We ran LAK on r²SCAN geometries on a Ga atom (bonded to 4 O; 2.80 Å from the defect) at an O vacancy (charge 0; the missing O was bonded to 3 Ga; nearest metals Ga at 1.4 Å, Ga at 1.6 Å, Ga at 2.0 Å, Ga at 2.8 Å and Zn at 3.1 Å) in gallium zinc oxide (amorphous, 5 Ga per 1 Zn) (remark: such values missed their lab check; a learned potential made the glass) and found that its quadrupole coupling C_Q of ⁷¹Ga is -25.1 MHz.
When a Ga atom (with a share of the trapped electrons; neighbours O at 1.88, 1.96 and 2.01 Å; nearest metal Ga at 2.50 Å; 3.27 Å from the defect) at interstitial H (charge -1; as a hydroxyl; nearest metals Ga at 2.4 Å, Ga at 2.4 Å, Ga at 2.5 Å, Ga at 3.0 Å and Ga at 3.2 Å) in amorphous Ga2O3 is calculated with LAK on r²SCAN geometries (remark: such values missed their lab check; a learned potential made the glass; metals trap two of the electrons; the sign means little, as η is near 1), the quadrupole coupling C_Q of ⁷¹Ga is -25.9 MHz and the field-gradient asymmetry η is 0.91.